DFT results

monoclinic OsBi3O7 (P21) / r²SCAN / magnetization M: 0.0 μ_B/atom
monoclinic Li3MoP2O8 (C2/m) / r2SCAN+U / magnetization M: 0.0 μ_B/atom